[LAK on r2SCAN geometries] amorphous InGaZnO4, In atom (bonded to 4 O at 2.02 to 2.18 Å), defect-free, quenched sample 4 (remark: such values missed their lab check, which had only other elements; a learned potential made the glass): quadrupole coupling constant C_Q of ¹¹⁵In = -144 MHz